1. Al₂SrSb₂O₇ [R32, #155], (0001) surface plane: r2SCAN+rVV10 (remark: about 0.9 eV more on a face of like energy) EA (semi-local DFT) 1.46 eV, ionization potential (semilocal DFT) 5.10 eV
2. AlSrLiF₆ [P-31c, #163], (10-10) surface plane: r2SCAN+rVV10 EA (semi-local DFT) 1.07 eV, ionization potential (semilocal DFT) 9.39 eV
3. spinel ZnFe2O4 [Fd-3m], (310) surface: r2SCAN+rVV10 EA (semi-local DFT) 4.65 eV, ionization potential (semilocal DFT) 5.95 eV
4. MoHoO₄Cl [C2/m, #12], (001) surface plane: r2SCAN+rVV10 (remark: 4f levels left out) EA (semi-local DFT) 5.31 eV, ionization potential (semilocal DFT) 8.23 eV
5. double perovskite BiYBa₂O₆, (100) surface plane: r2SCAN+rVV10 EA (semi-local DFT) 2.12 eV, ionization potential (semilocal DFT) 5.02 eV
6. TaBiO₄ [P-1, #2], (001) surface plane: r2SCAN+rVV10 (remark: about 0.5 eV more on a face of like energy) EA (semi-local DFT) 3.00 eV, ionization potential (semilocal DFT) 6.29 eV
7. HfNdSbO₆ [P312, #149], (11-22) surface plane: r²SCAN (remark: about 1.9 eV less on a face of like energy; 4f levels left out) EA (semi-local DFT) 2.82 eV, ionization potential (semilocal DFT) 6.98 eV
8. Zn₄CaO₅ [Cmc2₁, #36], (110) surface plane: r2SCAN+rVV10 EA (semi-local DFT) 3.53 eV, ionization potential (semilocal DFT) 5.25 eV
9. Ti₃GeO₈ [C222, #21], (101) surface plane: r²SCAN (remark: about 1.0 eV less on a face of like energy) EA (semi-local DFT) 4.77 eV, ionization potential (semilocal DFT) 7.57 eV
10. ScSF [Pmmn, #59], (001) surface plane: r2SCAN+rVV10 EA (semi-local DFT) 3.95 eV, ionization potential (semilocal DFT) 5.86 eV
11. Si4TeS3 [Pmn21], (100) surface: r2SCAN+rVV10 EA (semi-local DFT) 4.41 eV, ionization potential (semilocal DFT) 4.68 eV
12. 24R-SiC, (11-20) surface plane: r2SCAN+rVV10 EA (semi-local DFT) 4.12 eV, ionization potential (semilocal DFT) 6.17 eV [experiment: SiC (4H, P63mc): electron affinity 3.2 eV; SiC (phase not stated): ionisation energy 6.5 eV (approximate value)]
13. 2H-GaP, (10-10) surface plane: r2SCAN+rVV10 EA (semi-local DFT) 3.66 eV, ionization potential (semilocal DFT) 5.39 eV [experiment: GaP (F-43m): electron affinity 4 eV (300 K), ionisation energy 6.05 eV]
14. NbCu₂KSe₄ [Ama2, #40], (010) surface plane: r2SCAN+rVV10 EA (semi-local DFT) 2.96 eV, ionization potential (semilocal DFT) 4.56 eV
15. Er₂Ba₃O₅Br₂ [I4/mmm, #139], (001) surface plane: r²SCAN (remark: 4f levels left out) EA (semi-local DFT) 1.95 eV, ionization potential (semilocal DFT) 6.22 eV
16. AgAlTeS [Cc], (110) surface: r2SCAN+rVV10 EA (semi-local DFT) 3.73 eV, ionization potential (semilocal DFT) 5.67 eV